At the PBE0-D3(BJ)//ωB97X-D3(BJ) level, gaseous n-C3F7 (name: heptafluoropropyl radical) shows an adiabatic ionization energy of 9.18 eV.
According to HSE06 on r2SCAN geometries, a Ga atom (bonded to 4 O at 1.80 to 1.89 Å) in underdense amorphous InGaZnO4 of density 4.75 g/cm³ (defect-free, quenched sample 6) (remark: such values missed their lab check; a learned potential made the glass) has a quadrupole coupling C_Q of ⁷¹Ga of -22.2 MHz.
According to B3LYP-D4/C-PCM, the aqueous cleavage of the Si-H bond of Si(AsH2)(SiH3)(OH)-H (a cluster model of silicon with arsenic) by OH⁻ (3 further explicit waters, etchant at 1 mol/L, associative path) (remark: this method missed its lab check) has a Gibbs energy rise at 25 °C (between the two points that set ωB97M-V's barrier) of 77.1 kJ/mol.
According to CCSD(T)//ωB97X-D3(BJ), the gas-phase dissociative ionization e⁻ + NEt2 → CH3CH2NCH2⁺ + CH3 + 2 e⁻ (parent molecule: diethylaminyl radical) (remark: not checked against measurements) has a thermochemical threshold energy at 0 K of 9.89 eV.